Simulation summary

When Ca$_{3}$Zr$_{3}$Sn$_{2}$C$_{2}$ (P$\bar{4}$m2) is calculated with DFT (PBEsol), the density of states within about 0.4 eV of the Fermi level is 0.475 states/eV per atom.